Calculated properties

Within MACE-MPA-0 (machine-learned potential), LaZr2CoIr (space group #63) is found to have a G_H of 21.03 GPa, a Hill Young's modulus E_H of 59.03 GPa, a Poisson's ratio ν_H in the Hill approximation of 0.403, a longitudinal sound speed in the polycrystalline material of 3.853 km/s, a speed of sound (shear waves, polycrystal) of 1.551 km/s and an elastic-constant Debye temperature T_D of 187.3 K.

Within SevenNet-0 (machine-learned potential), SrCd2F6 (space group P-31m) is found to have a G_H of 19.01 GPa, a Hill Young's modulus E_H of 51.51 GPa, a C11 of 92.54 GPa, a C12 of 57.37 GPa, a C13 of 50.04 GPa and a C33 of 57.99 GPa.

Ga3BP4 (space group #115) was studied in PET-OMAD-S (machine-learned potential), where its G_H equals 56.97 GPa, its Hill Young's modulus E_H equals 142.9 GPa, its C11 equals 177.2 GPa, its C12 equals 42.00 GPa, its C13 equals 67.85 GPa and its C33 equals 163.9 GPa.

Ga3SeS2 (space group #2) was studied in PET-OMat-S+D3(BJ) (machine-learned potential), where its G_H equals 21.29 GPa, its Hill Young's modulus E_H equals 52.67 GPa, its highest Γ-point phonon frequency of the simulation cell equals 340.8 1/cm, its ΔE_mix vs. R-3m GaS and R-3m GaSe equals 3.061 meV atom⁻¹ and its Poisson's ratio ν_H in the Hill approximation equals 0.237.

Within SevenNet-l3i5+D3(BJ) (machine-learned potential), BeCdHg3S5 (space group #160) is found to have a G_H of 9.53 GPa, a Hill Young's modulus E_H of 27.17 GPa, a C11 of 67.68 GPa, a C12 of 56.13 GPa, a C13 of 48.43 GPa and a C33 of 121.7 GPa.

LiAlSn (space group #216) (on the lattice of LiAlGe) was studied in PET-OMAD-S (machine-learned potential), where its G_H equals 33.01 GPa, its Hill Young's modulus E_H equals 89.68 GPa, its C11 equals 135.5 GPa, its C12 equals 90.43 GPa, its C44 equals 42.62 GPa and its Poisson's ratio ν_H in the Hill approximation equals 0.358.

La2GaTe (space group P4/mmm) was studied in PET-OMat-S (machine-learned potential), where its G_H equals 14.12 GPa, its Hill Young's modulus E_H equals 38.51 GPa, its C11 equals 65.51 GPa, its C12 equals 63.93 GPa, its C13 equals 11.95 GPa and its C33 equals 117.5 GPa.

Within DFT (PBEsol), K2ScO6Cl (space group #225) is found to have a G_H of 91.23 GPa, a Hill Young's modulus E_H of 223.2 GPa, a Poisson's ratio ν_H in the Hill approximation of 0.223, a longitudinal sound speed in the polycrystalline material of 8.146 km/s and a speed of sound (shear waves, polycrystal) of 4.862 km/s.